Computed values

With DFT (r2SCAN), we obtain for Au1 Ir2 Y3 Zn3 (P$\bar{6}$2m, #189) a formation enthalpy of -0.74 eV/atom.

Calculations on Bi1 Te6 Tl9 (I4/m, #87) with r²SCAN+rVV10 yield a number of electrons in occupied 6s states per Tl atom of 1.8, a DOS-weighted average of E − E$_{VBM}$ over occupied Tl 6s states of -5.13 eV, a number of electrons in occupied 6p states per Tl atom of 1.2, a number of electrons in occupied 6s states per Bi atom of 2.0, a DOS-weighted average of E − E$_{VBM}$ over occupied Bi 6s states of -10.86 eV and a number of electrons in occupied 6p states per Bi atom of 2.5.

With DFT (r2SCAN), we obtain for Ga5 Ni3 Zr2 (Cmc2$_1$, #36) an average Bader charge of Zr of 1.56 e, an average Bader charge of Ni of -0.86 e and an average Bader charge of Ga of -0.11 e.

With r²SCAN+U, we obtain for Cr1 Ir1 O6 Ti1 (P4$_2$nm, #102) an E$_{hull}$ of 40 meV/atom, a density of 6.92 g cm⁻³ and a heat of formation with spin-orbit effects included of -2.134 eV/atom.

Calculations on C9H14CdN3NaO10 (P-1) with r²SCAN+rVV10 yield an energy separation between the two highest valence bands of 0.00 eV.

Calculations on In5 Ru1 Y3 (P$\bar{6}$2m, #189) with DFT (r2SCAN) (remark: metallic, and in good metals electrons carry most of the heat) yield a Pugh's ductility index (B/G) of 1.75, a longitudinal sound velocity of 4.25 km/s, a shear-wave speed c$_s$ of 2.42 km/s, an average elastic wave velocity v$_m$ of 2.69 km/s, a Debye temperature T$_D$ of 277 K and a minimum phonon thermal conductivity of 0.61 W m⁻¹ K⁻¹.

With DFT (r2SCAN), we obtain for Ir1 Mn3 Nb2 (C2/m, #12) a density of states at the Fermi energy including spin-orbit interaction of 0.90 per eV per atom and a cohesive energy with SOC of 5.07 eV/atom.

With r²SCAN+rVV10, we obtain for S9 Sb4 Sr3 (Pna2$_1$, #33) an average Bader charge of Sr of 1.55 e, an average Bader charge of Sb of 1.24 e and an average Bader charge of S of -1.07 e.

With DFT (r2SCAN), we obtain for Hg1 K1 O9 P3 (P2$_1$2$_1$2$_1$, #19) a number of electrons in occupied 3p states per K atom of 6.0, a DOS-weighted average of E − E$_{VBM}$ over occupied K 3p states of -10.29 eV, a number of electrons in occupied 5d states per Hg atom of 9.9, a DOS-weighted average of E − E$_{VBM}$ over occupied Hg 5d states of -3.94 eV, a number of electrons in occupied 3p states per P atom of 1.1 and a DOS-weighted average of E − E$_{VBM}$ over occupied P 3p states of -5.62 eV.

Calculations on Li2CrPaSe4 (P2/m) with hybrid DFT (HSE06) yield a calculated lowest direct bandgap of 0.90 eV.

Calculations on Zr4InC2Bi (P-6m2) with DFT (r2SCAN) yield a V$_{zz}$ at the Bi nucleus of -54.6 ×10²¹ V/m², an EFG asymmetry (Bi) of 0.00, a size of the Bi NMR quadrupolar coupling C$_Q$ of 557 MHz and a frequency of the uppermost Bi NQR line of 92.8 MHz.

Calculations on Ca1 Ir1 Ni4 (Cmmm, #65) with DFT (r2SCAN) yield a volume scaling exponent of the magnetic moment of 3.62 and a bulk modulus of 141 GPa.

With r²SCAN+rVV10, we obtain for Br1 C1 Cl1 Dy2 (P3m1, #156) an average electron effective mass of 0.48 m_e.

Calculations on C$_{11}$H$_{17}$Br$_2$InN$_4$OS (P$\bar{1}$, #2) with r²SCAN+rVV10 yield a number of electrons in occupied 3p states per S atom of 4.3, a DOS-weighted average of E − E$_{VBM}$ over occupied S 3p states of -2.12 eV, a number of electrons in occupied 4p states per Br atom of 5.5 and a DOS-weighted average of E − E$_{VBM}$ over occupied Br 4p states of -1.84 eV.

With DFT (r2SCAN), we obtain for Bi2 Hf2 Ni4 Sb2 Zr1 (I$\bar{4}$2m, #121) a V$_{zz}$ at the Bi nucleus of -23.5 ×10²¹ V/m², an EFG asymmetry (Bi) of 0.09, a size of the Bi NMR quadrupolar coupling C$_Q$ of 240 MHz, a frequency of the uppermost Bi NQR line of 40.0 MHz, a V$_{zz}$ at the Sb nucleus of 6.67 ×10²¹ V/m² and an EFG asymmetry (Sb) of 0.02.

With DFT (r2SCAN), we obtain for Al2 C1 Hf3 Ni1 (Fd$\bar{3}$m, #227) a V$_{zz}$ at the Hf nucleus of -25.9 ×10²¹ V/m², an EFG asymmetry (Hf) of 0.29, a size of the Hf NMR quadrupolar coupling C$_Q$ of 2108 MHz, a frequency of the uppermost Hf NQR line of 448 MHz, a V$_{zz}$ at the Ni nucleus of -0.78 ×10²¹ V/m² and an EFG asymmetry (Ni) of 0.00.

With DFT (r2SCAN), we obtain for Ag2(NH3)(N5)2 (P21/c) a ∂E$_g$/∂p of -106 meV/GPa, a calculated derivative of the band gap with respect to ln V of 2.07 eV, a calculated hydrostatic deformation potential of the lowest direct gap (dE/d ln V) of 1.84 eV and a bulk modulus of 19.5 GPa.

Calculations on C$_{14}$H$_{17}$BF$_2$N$_4$ (P$\bar{1}$, #2) with r²SCAN+rVV10 yield a formation enthalpy of -0.27 eV/atom.

With r²SCAN shifted to the HSE06 gap, we obtain for Li3In2(PO4)3 (P21/c) a direct absorption edge (α = 1 μm⁻¹) of 6.71 eV, a calculated optical absorption onset relative to E$_g$ of 0.85 eV, a direct absorption edge (α = 10 μm⁻¹) of 7.35 eV, a direct absorption coefficient at 589 nm of 0.00 per μm and a photovoltaic efficiency limit of a 0.5 μm film from direct optical transitions of 0.0 %.

With r²SCAN+rVV10, we obtain for Am1 Bi2 Cd1 (I4/mmm, #139) a calculated band gap with SOC of 0.00 eV.

Calculations on C$_{10}$H$_{12}$F$_6$FeN$_4$O$_6$S$_2$ (P$\bar{1}$, #2) with r²SCAN+rVV10 yield a C$_{24}$ of -3.9 GPa, a C$_{25}$ of -2.0 GPa, a C$_{26}$ of 3.1 GPa, a C$_{34}$ of -3.4 GPa, a C$_{35}$ of 2.4 GPa and a C$_{36}$ of -0.2 GPa.

With r²SCAN+rVV10, we obtain for C$_7$H$_5$F$_2$NO$_2$ (P2$_1$2$_1$2$_1$, #19) an atomic volume of 9.7 Å^3/atom.

With DFT (r2SCAN), we obtain for RhPd12Ag3 (P4/mmm) a formation enthalpy of 0.00 eV/atom.

With DFT (r2SCAN), we obtain for N1 O1 Y2 (R$\bar{3}$m, #166) (remark: metallic, and in good metals electrons carry most of the heat) an electronic heat conductivity λ$_e$ at 300 K by the Wiedemann–Franz–Lorenz law of 50 W m⁻¹ K⁻¹, a Pugh's ductility index (B/G) of 1.47, a longitudinal sound velocity of 7.17 km/s, a shear-wave speed c$_s$ of 4.28 km/s, an average elastic wave velocity v$_m$ of 4.74 km/s, a Debye temperature T$_D$ of 582 K and a minimum phonon thermal conductivity of 1.5 W m⁻¹ K⁻¹.